Computed values

compound, symmetry, case, method, remark, result
HfSiO4, No. 141, "nitrogen-boron pair (N_O–B_Si), charge +3, spin 1/2, about C1 symmetry, nucleus: O with 1 B at 1.41 Å and 2 Hf at 2.13 to 2.34 Å, 2.58 Å from the atom with the most spin", r2SCAN on HSE06 geometries, -, ¹⁷O C_Q -4.30 MHz; atomic spin population (Voronoi partitioning) 0.013 electrons
outward hopping of atomic Si at the Pd(111) facet, -, "1.7 Si atoms/nm², from its most stable site 2.15 to 4.3 Å deep to that on the surface", RPBE on rescaled rev-vdW-DF2 geometries, "not checked against measurements; metastable, as a structure with a displaced host atom lies lower; the saddle leads to a state with a displaced host atom; not the effective barrier, as the route passes a lower minimum that would trap the atom", "saddle-point energy relative to the initial site, ZPE not included 0.30 eV"
wurtzite AlN, P63mc, "Re on Al's site, net spin 0 μB at charge 0 and 1 μB at charge -1, in a metastable form at charge -1", HSE06, "from an extrapolated curve; such barriers missed their lab check, and real ones can be far lower", "ΔE_b for electron capture, q = 0 (classical, from potential energy curves along the configuration coordinate) 0.04 eV"
"amorphous multicomponent oxide with In, Ga and Zn cations in a mole ratio of 1:3:2", -, "O atom (neighbours Zn at 1.92 Å (which has 4 O), Zn at 1.93 Å (4 O), In at 2.05 Å (6 O)), defect-free, quenched sample 6, 1 eV broadening, energy scale calibrated to ZnO's measured peak", r2SCAN with half a core hole, not checked against measurements; a learned potential made the glass, O K-edge absorption cross section at the 1st of 4 peaks 0.95 Mb; O K-edge XAS intensity at the top of peak 2 of 4 (as a cross section) 1.06 Mb; absolute height of the 3rd of 4 oxygen K-edge absorption peaks 0.85 Mb; absolute height of the 4th of 4 oxygen K-edge XAS peaks 0.84 Mb